Computed values

gaseous LuMe3, name: trimethyllutetium
functional: r2SCAN-D4//ωB97X-D3(BJ)
remark: not checked against measurements
ionization energy without geometry relaxation: 8.05 eV
adiabatic ionization energy: 7.70 eV
vertical electron affinity: 0.71 eV
adiabatic EA: 0.85 eV
anion vertical detachment energy: 0.88 eV